formula; symmetry; case; theory; remark; result
BiSnTi4N2(11-20) surface; P-6m2; 8.0 Å thin film; DFT-HSE06; -; near-Fermi-level density of states (DOS, window half-width ≈ 0.2 eV) 0.398 states/eV per atom
Rh5Cr(10-10) surface; P-62m; 8.0 Å thin film; optB88-vdW; doubtful: it includes the strain energy of another functional's geometry; specific surface energy 2.9 J/m²
NbHf4C2N3; C2/m; neutral nitrogen vacancy (next to 6 Hf), supercell of 30 atoms; DFT-r2SCAN; -; "avg. 1NN radial relaxation around the defect (+ outward, − inward) 0.057 angstrom; displacement d_max of the most displaced host atom 0.084 angstrom"
melilite-type Y2Be2SiO7; -; -; DFT-r2SCAN; -; formation energy per atom -3.5 eV atom⁻¹